First-principles data

Calculations on an Al atom (bonded to 3 Cl, and to F of the surface) of intact adsorbed AlCl3 on fluorinated monoclinic HfO2(-111), with 18.3 F per nm² (coverage 0.76 per nm²) with r2SCAN+rVV10 (remark: the surface is metastable, as it has a lower form; a bond of the surface opens) yield a shortest bond length Al-Cl of 2.07 Å, a longest bond length Al-Cl of 2.26 Å, a bond length Al-F (to the surface) of 1.77 Å and a height above the adsorbate-free surface's top heavy atom of 1.7 Å.